When 4-layer WS₂ with AbA BcB AbA BcB stacking (stacking sequence read from the bottom up, capital letters denote anions) is calculated with rev-vdW-DF2 with spin-orbit coupling (remark: not checked against measurements), the fraction of the CBM probability density in layer 1 from the bottom is 16 %, the fraction of the CBM probability density in layer 2 from the bottom is 28 %, the fraction of the CBM probability density in layer 3 from the bottom is 42 % and the fraction of the CBM probability density in layer 4 from the bottom is 14 %. We ran hybrid DFT (HSE06) on a H interstitial defect paired with an O self-interstitial in monoclinic ZrO₂ (charge 0, spin 1/2, about C1 symmetry, nucleus: Zr with 8 O at 2.10 to 2.40 Å, 2.21 Å from the atom with the most spin) (remark: this charge is never the stable one) and found that its ∫(ρ↑ − ρ↓) dV over the atom's Voronoi cell is -0.010 electrons, its local s-channel spin population (PAW-sphere projection) is -0.002 electrons, its atomic p spin population ρ_p (PAW sphere) is -0.001 electrons and its d-orbital spin population in the atom's PAW sphere is -0.006 electrons. When F/a-SiO₂ at 4.1 F atoms nm⁻² is calculated with r2SCAN ΔSCF on r2SCAN+rVV10 geometries (remark: its lab check passed, but had no case like this; one small patch, and a learned potential made the glass; the surface is metastable, as it has a lower form), the E_B(Si 2p3/2) (interior site ~5 Å deep, E_vac = 0, calibrated to one experimental line) is 109.51 eV and the E_B(O 1s) (interior site ~5 Å deep, E_vac = 0, calibrated to one experimental line) is 538.80 eV. When the gas-phase reaction InHMe2 → InMe2 + H is calculated with ωB97M-V//PBE0-D3(BJ) (remark: not checked against measurements), the DH_298 (bond dissociation enthalpy) is 301.2 kJ mol⁻¹, the reaction Gibbs energy, Δ_rG, at T = 298 K and p = 1 bar is 266 kJ mol⁻¹, the reaction Gibbs energy, Δ_rG, at T = 500 K and p = 1 bar is 242 kJ mol⁻¹ and the reaction Gibbs energy, Δ_rG, at T = 700 K and p = 1 bar is 218 kJ mol⁻¹. We ran RPBE//rev-vdW-DF2 on the decomposition of adsorbed SiH₂N(C(CH₃)(NCH(CH₃)₂))(CH(CH₃)₂) to adsorbed SiHN(C(CH₃)(NCH(CH₃)₂))(CH(CH₃)₂) and an adsorbed hydrogen atom on the Co/Si-terminated (110) surface of CoSi₂ (remark: not checked against measurements) and found that its reaction energy with each species adsorbed separately is 0.06 eV. We ran PBEsol on r2SCAN+rVV10 geometries on a free-standing (001) slab of tetragonal (P42/nmc) HfO₂ with 3 cation layers (hkl relative to a 3.6 Å × 3.6 Å × 5.2 Å cell, unpassivated, symmetry enforced) (remark: not checked against measurements; keeps its phase only while its symmetry is held) and found that its γ_surf (mean of both faces) is 1.40 J/m², its E_rel (reference: bulk monoclinic P21/c) is 873.9 meV per cation and its size of the vacuum-level shift from one face to the other is 0.00 eV. We ran ωB97M-V//ωB97X-D3(BJ) on the gas-phase ion-pair formation e⁻ + Nb(NH2)4 → Nb(NH2)3⁺ + NH2⁻ + e⁻ (remark: not checked against measurements) and found that its 0 K thermochemical threshold energy is 9.09 eV. When MoO₂Cl₂ + Si₂H₆ → MoO₂(SiH₃)Cl + SiH₃Cl (silylation, gas phase) is calculated with CCSD(T)//ωB97X-D3(BJ) (remark: not checked against measurements; a species has a lower, rearranged form), the molar reaction enthalpy Δ_rH at T = 298 K is 20.7 kJ mol⁻¹. When an O atom (bonded to 1 In and 2 Ga; 2.70 Å from the defect) at an O vacancy holding one H (charge -1; as H on metal; the missing O was bonded to 2 In and 1 Zn; nearest metals Ga at 1.1 Å, Zn at 1.8 Å, Zn at 2.0 Å, In at 3.3 Å and Zn at 3.4 Å) in amorphous In-Ga-Zn oxide (In:Ga:Zn = 3:1:1) is calculated with LAK on r2SCAN geometries (remark: such values missed their lab check; a learned potential made the glass; it may ionize in a larger cell; metals trap two of the electrons, and in HSE06 such forms are almost never as stable as charge +1), the C_Q(¹⁷O) is 5.53 MHz. When La-doped zinc-blende AlN (16.7% of cations replaced) (stress-free, Al₄₀La₈N₄₈ SQS supercell, one configuration) is calculated with DFT (r2SCAN) (remark: not checked against measurements), the total energy difference with respect to the wurtzite phase is 56.4 meV per formula unit. We ran r2SCAN ΔSCF on r2SCAN+rVV10 geometries on an O atom (bonded to C and Al, and to Al of the surface) of intact adsorbed AlMe2(OiPr) on a-Al₂O₃ (7.2 OH/nm²) (adsorption density 0.90 nm⁻²) (remark: not checked against measurements; one small patch, and a learned potential made the glass; the surface is metastable, as it has a lower form; a bond of the surface opens) and found that its O 1s CLS vs. the central O of C–O–Al in gaseous Me2AlOiPr is 0.31 eV, its initial-state part of the O 1s shift (relative to O bonded to C and Al in gaseous AlMe2(OiPr)) is 1.19 eV and its final-state (screening) part of the O 1s shift (relative to O bonded to C and Al in gaseous AlMe2(OiPr)) is -0.88 eV. We ran PBE0-D3(BJ)/SMD//B3LYP-D4 on the reaction Si(OH)₂(CH₃)(OSiH₃) + H₂O₂ → Si(OH)₂(CH₃)(OOH) + SiH₃(OH) in aqueous solution (non-ionized species at 1 mol·L⁻¹ in pure water, solvent not modeled explicitly) (remark: checked against only a few measurements) and found that its ΔG_rxn at 25 °C is 27.2 kJ mol⁻¹. We ran hybrid DFT (HSE06) on the Ge–vacancy pair in cubic C [Fd-3m] (lowest-energy structure taken separately for each charge) and found that its change in charged-state formation energy at E_F = VBM, q = -2, hydrostatic ΔV/V = -1.5% is 253 meV, its change in charged-state formation energy at E_F = VBM, q = -2, hydrostatic ΔV/V = +1.5% is -253 meV, its change in defect formation energy at -2% biaxial strain in the (001) plane, most favorable orientation, charge state -2, Fermi level at the VBM is 282 meV, its change in defect formation energy at +2% biaxial strain in the (001) plane, most favorable orientation, charge state -2, Fermi level at the VBM is -1119 meV, its strain-induced shift in formation energy for the lowest-energy defect orientation, uniaxial stress along [110], -1% strain, q = -2, E_F = E_VBM is -131 meV and its strain-induced shift in formation energy for the lowest-energy defect orientation, uniaxial stress along [110], +1% strain, q = -2, E_F = E_VBM is -440 meV. We ran r2SCAN (VASP) on H_i at a (110) anti-phase boundary (APB) in cubic GaAs [F-43m] (after sliding along the fault plane away from the ideal configuration, defect charge +1, its most favorable bulk site taken as zero) (remark: not checked against measurements) and found that its E_seg (4.1 Å from the fault midplane, coordinated by 1 As) is 0.015 eV, its E_seg (5.0 Å from the fault midplane, coordinated by 1 As) is 0.029 eV, its E_seg (7.0 Å from the fault midplane, coordinated by 1 As) is 0.035 eV, its E_seg (8.0 Å from the fault midplane, coordinated by 1 As) is 0.026 eV, its E_seg (9.0 Å from the fault midplane, coordinated by 1 Ga) is 1.062 eV and its E_seg (9.0 Å from the fault midplane, coordinated by 1 As) is 0.528 eV. We ran r2SCAN-D4//ωB97X-D3(BJ) on the abstraction reaction TiI₄ + CH₃ → TiI₃ + CH₃I in the gas phase (remark: the same calculation in ωB97M-V missed its lab check on transition metals' reaction enthalpies) and found that its molar reaction enthalpy Δ_rH at T = 298 K is 34.6 kJ mol⁻¹. When an O atom (bonded to 2 Ga and 1 Zn; 3.44 Å from the defect) at an O vacancy (charge +2; the missing O was bonded to 2 Ga and 1 Zn; nearest metals Ga at 2.3 Å, Zn at 2.6 Å, Ga at 3.0 Å, Ga at 3.4 Å and Zn at 3.4 Å) in glassy InGaZnO₄ is calculated with DFT (r2SCAN) (remark: not checked against measurements; a learned potential made the glass; without the cell's charged background, about 0.2 eV higher per unit of positive charge; with the core hole its sign may differ), the initial-state oxygen 1s core-electron binding energy minus its mean value in the film without defects is -0.13 eV and the initial-state contribution to the O 1s binding energy shift, referenced to the same atom with no defect present is -0.26 eV.